Calculated properties

Task: estimate the PET-OMat-S+D3(BJ) (machine-learned potential) result for a two-dimensional crystal of Br1 In1 O1 (Pmmn) (1L).
Answer: cleaving energy 0.21 J/m^2

Task: estimate the PBE+D3(BJ) result for a two-dimensional crystal of Al1 Ga2 In1 S6 (Cm) (1L).
Answer: cleaving energy 0.51 J/m^2